* (110) ferroelectric NaNO2 surface, 14.8 Å film: revTPSS valence band maximum below the vacuum level 5.74 eV
* (11-20) rhombohedral BaSrNF surface in R3m, No. 160, 7.7 Å film: PBE+D4 E_vac − E_CBM 1.48 eV
* triclinic ordered BSi6.5Sn7.5 in P1, No. 1, middle pair: DFT (PBEsol) (remark: doubtful: it includes the strain energy of another functional's geometry) pair association energy (negative favors association) 0.048 eV
* (10-10) stage-1 LiC6 surface, 11.2 Å film: WC work function Φ 5.55 eV
* (100) orthorhombic TiCu surface in Pnma, No. 62, 7.8 Å film: r2SCAN meta-GGA work function Φ 3.56 eV
* (100) D022-TiGa3 surface, 5.7 Å film: r2SCAN meta-GGA calculated bandgap 0.00 eV [measured: bulk TiGa3 (tetragonal, I4/mmm): band gap = 0 eV (a metal, no gap)]
* (111) L12 MnNi3 surface, 4.0 Å film: DFT (PBE) electronic density of states near the Fermi level (within about 0.2 eV) 1.137 states/eV per atom, spin polarization near the Fermi level -52.67 %, maximum local spin moment 3.593 μ_B
* InGa3N4 in P-43m: DFT (PBE) incompressibility 156 GPa
* delta-Ni2Al3 in P-3m1, No. 164: DFT (PBEsol) electronic density of states near the Fermi level (within about 0.2 eV) 0.266 states/eV per atom
* cubic ordered BeSe0.25S0.75 in P-43m, No. 215: PET-OMAD-S (machine-learned potential) formation energy -1.03 eV atom⁻¹
* AlBAs2 in I212121, P substituting for As (site 1 of 3), 1 in 16: HSE06@PBE calculated largest energy gap near the Fermi level 1.480 eV, calculated E_gap (HOMO-LUMO) 1.480 eV
* (111) L1₂-ordered AgPt3 surface, 9.1 Å film: r2SCAN+rVV10 (remark: doubtful: it includes the strain energy of another functional's geometry) surface energy per unit area 1.67 J m-2